Computed values

silica (space group P-4)
functional: GGA-PBEsol
largest transverse coefficient e31,f of a clamped film: 0.03 C/m²
largest harvesting figure e31,f²/ε: 0.0 GPa